Calculated properties

At the GGA-PBE level, Zn2AsBr (space group #166) shows a lowest optical phonon at the zone centre (negative if imaginary) of -32.73 cm⁻¹.
According to GGA-PBE, In3NAs2 (space group I-4m2) has a lowest optical phonon at the zone centre (negative if imaginary) of 40.14 cm⁻¹.